Calculated properties

## hydroxylated anatase TiO2(001), with 4.7 terminal OH per nm², surface O atom (bonded to Ti; accepting an H bond from N, accepting 2 H bonds from O; 0.2 Å below the adsorbate-free surface's top heavy atom) beside reacted SiMe3(NEt2) (turned into C7H20NSi (with H from the slab, with no bond to the surface)), coverage 0.78 per nm²
r2SCAN ΔSCF on r2SCAN+rVV10 geometries results
remark: its lab check passed, but had no case like this; the real surface's full reconstruction is left out; other products may be lower
EB(O 1s) (adsorbate-free surface E_vac = 0, calibrated to one experimental line): 535.30 eV
O 1s chemical shift referenced to the substrate's own O 1s line: -0.35 eV
O 1s initial-state shift vs. the substrate line: -0.62 eV
final-state contribution to the O 1s core-level shift relative to the substrate peak: 0.27 eV

## α-quartz SiO2(0001) with a geminal silanol density of 9.7 nm⁻², O atom (in a molecule with no bond to the surface; bonded to H and C; accepting an H bond from O, donating an H bond to O) of intact adsorbed iPrOH, coverage 0.70 per nm²
r2SCAN ΔSCF on r2SCAN+rVV10 geometries results
remark: its lab check passed, but had no case like this
EB(O 1s) (adsorbate-free surface E_vac = 0, calibrated to one experimental line): 538.21 eV
O 1s chemical shift referenced to the substrate's own O 1s line: 0.21 eV
O 1s initial-state shift vs. the substrate line: -0.12 eV
final-state contribution to the O 1s core-level shift relative to the substrate peak: 0.33 eV

## bare monoclinic HfO2(-111), surface O atom (bonded to 2 Hf, and to Ga of the adsorbate; level with the adsorbate-free surface's top heavy atom) beside the adsorbed product of the step GaEt3 → GaEt2* + Et*, coverage 0.76 per nm²
HSE06 ΔSCF on r2SCAN+rVV10 geometries results
remark: its lab check passed, but had no case like this; the product may have lower forms
EB(O 1s) (adsorbate-free surface E_vac = 0, calibrated to one experimental line): 534.80 eV
O 1s chemical shift referenced to the substrate's own O 1s line: -0.68 eV